Simulation summary

According to HSE06 hybrid DFT, defect complex V_O + 2 H near the heterointerface of a monoclinic HfO2(001) film on amorphous SiO2 (distance to interface 1 = 5.9 Å, in m-HfO2) (remark: one site in one model; shallow levels aren't counted; the passivant doesn't stay bonded at the defect; its depth differs with its charge) has a most stable charge state for EF at the valence band maximum of monoclinic HfO2 of 4 e and a stable charge state at EF = E_CBM of monoclinic HfO2 of -4 e.